Within DFT-r2SCAN, GaIrS in Pmn21 is found to have a shear modulus of 89.8 GPa, a Young's modulus of 223 GPa, a Poisson ratio of 0.24, a density of 9.99 g/cm³, a hydrostatic bulk modulus of 141 GPa and a universal anisotropy index of 0.36.